Simulation summary

Compound & Case & Theory & Remark & Result \\
\hline
elementary step Si$_{2}$H$_{6}$* → SiH$_{3}$SiH$_{2}$* + H* on the Si termination of tetragonal MoSi$_{2}$(112) at 16.9 nm⁻² F precoverage & 1.24 nm² cell & optB88-vdW//rev-vdW-DF2 & the same calculation in rev-vdW-DF2 missed its lab check on clean surfaces' barriers; the layer has a lower arrangement that the search missed; the surface itself rearranges; the layer rearranges into a higher form than its reference, and a lower one may exist; may include a further rebuilding of the surface & apparent activation energy relative to the gas-phase reactant 0.85 eV; ΔE$_{TS}$ relative to the clean surface (gas-phase reference for both) 0.82 eV \\
distorted cubic TaN(100) without adsorbates & C atom (in C12H30N4W; bonded to N and 3 C; one of 2 alike) of reacted W(NtBu)2(NMe2)2 (split into C10H24N3W (on N and Ta) and C2H6N (on Ta)), coverage 0.65 per nm² & RPBE ΔSCF on r2SCAN+rVV10 geometries & its lab check passed, but had no case like this; the thin slab distorts; the surface is metastable, as it has a lower form; the slab is probably too thin, so it may be 0.4 eV off; other products may be lower; the hole is probably overscreened in this small cell & C 1s binding energy (referenced to the Fermi level, calibrated to one measured line) 286.64 eV \\